DFT results

crystal; system; method; remark; result
Ba- and Nb-codoped o-HfO2 (Pca2₁), Ba at 3.12% and Nb at 6.25% of the cation sublattice; zero stress, one Hf29Nb2BaO64 SQS supercell, best unconstrained minimum-energy path found for switching 32 f.u.; HSE06 on r2SCAN+rVV10 geometries; "not checked against measurements; the saddle is unconfirmed"; switching barrier 43.0 meV per formula unit
wurtzite Al0.75Sc0.25N in which Be replaces 2.08% of the cations and O replaces 2.08% of the anions; zero stress, one Al35Sc12BeN47O SQS supercell, best unconstrained minimum-energy path found for switching 48 f.u.; HSE06 on r2SCAN+rVV10 geometries; not checked against measurements; switching barrier 63.5 meV per formula unit
polar orthorhombic (Pca21) ZrO2 with Ba on 3.12% of the cation sites and Nb on 6.25% of the cation sites; stress-free, one quasi-random Zr29Nb2BaO64 cell, uniform polarization reversal with oxygen crossing the cation planes, through Pbcm; r2SCAN+rVV10; not checked against measurements; "switching barrier 113.2 meV per formula unit; energy of the reversed state relative to the start, with the dopants left in place -0.8 meV per formula unit; spontaneous polarization (half the charge switched along c) 65.8 μC/cm²"
wurtzite GaN co-doped with Ca (8.33% of cation sites) and Hf (8.33% of cation sites); (0001) film, equibiaxial strain +2%, one SQS realization (Ga40Ca4Hf4N48), lowest unconstrained path found for polarization switching in 48 f.u.; r2SCAN; not checked against measurements; switching barrier 79.2 meV per formula unit
Y- and Nb-codoped o-HfO2 (Pca2₁), Y at 6.25% and Nb at 6.25% of the cation sublattice; (001)-oriented film at 0% epitaxial strain, biaxial, one Hf28Y2Nb2O64 special quasirandom structure, uniform switching through the t-phase; r2SCAN; not checked against measurements; "switching barrier 65.2 meV per formula unit; energy of the reversed state relative to the start, with the dopants left in place -3.1 meV per formula unit; spontaneous polarization (half the charge switched along c) 51.4 μC/cm²"
Ba- and W-codoped o-HfO2 (Pca2₁), Ba at 6.25% and W at 6.25% of the cation sublattice; fully relaxed, one Hf28Ba2W2O64 SQS, uniform switching through the tetragonal P4_2/nmc structure; LDA; not checked against measurements; "switching barrier 30.7 meV per formula unit; energy of the reversed state relative to the start, with the dopants left in place -14.6 meV per formula unit; spontaneous polarization (half the charge switched along c) 53.2 μC/cm²"
polar orthorhombic (Pca21) Hf0.5Zr0.5O2 with Ba on 6.25% of the cation sites and compensating vacancies on 3.12% of the O sites; (111) film at +2% biaxial strain, one quasi-random Hf15Zr15Ba2O62 cell, uniform polarization reversal with oxygen crossing the cation planes, through Pbcm; PBEsol; "not checked against measurements; the polar phase is strongly distorted"; "switching barrier 138.5 meV per formula unit; energy of the reversed state relative to the start, with the dopants left in place 8.5 meV per formula unit; spontaneous polarization (half the charge switched along c) 71.2 μC/cm²"
wurtzite GaN co-doped with Ca (8.33% of cation sites) and Sn (8.33% of cation sites); zero stress, one Ga40Ca4Sn4N48 SQS supercell, best unconstrained minimum-energy path found for switching 48 f.u.; r2SCAN+rVV10; not checked against measurements; switching barrier 97.6 meV per formula unit